DFT results

Crystal, Symmetry, Case, Method, Remark, Defect relaxation volume for q = 0 [Å3]
3C-SiC, F-43m, "interstitial Pt, in the lowest form on its migration path", GGA-PBEsol, not checked against measurements, 20.8